vanadium aluminum carbide MAX phase, Pb replacing vanadium, 25% Pb by LDA (remark: doubtful: the cells may differ in a second way, such as a distortion that only some of them made, so their differences needn't come from the stated change) -> electronic DOS in a window of about ±0.4 eV centered on the Fermi energy 0.576 states/eV per atom
Al5 Rh1 [No. 140], neutral missing Al atom (2-fold site), 48-atom cell by r²SCAN+SOC -> electronic DOS in a window of about ±0.4 eV centered on the Fermi energy 0.329 states/eV per atom
BaMg5Ni2 [C2/m] by r²SCAN -> electronic DOS in a window of about ±0.4 eV centered on the Fermi energy 0.583 states/eV per atom
Al4 La1 Pd2 Ru1 [No. 166], neutral missing La atom, 32-atom cell by PBEsol -> electronic DOS in a window of about ±0.4 eV centered on the Fermi energy 0.400 states/eV per atom
Al9 Cu2 Ni2 Pt2 [No. 164] by HSE06 -> electronic DOS in a window of about ±0.4 eV centered on the Fermi energy 0.172 states/eV per atom
Sr6TaO8 [Fm-3m] by HSE06 -> electronic DOS in a window of about ±0.4 eV centered on the Fermi energy 0.197 states/eV per atom
Ti8CN4 [P-4m2], Sn substituting for Ti (site 1 of 4), 1 in 16 by r²SCAN -> electronic DOS in a window of about ±0.4 eV centered on the Fermi energy 0.537 states/eV per atom
Co3 Ru1 Ta2 [No. 194], neutral missing Ru atom, 36-atom cell by PBEsol -> electronic DOS in a window of about ±0.4 eV centered on the Fermi energy 1.286 states/eV per atom, spin polarization P close to the Fermi level -10.95 %, net μ_spin per cell 8.192 μB, maximum local spin moment 0.738 μB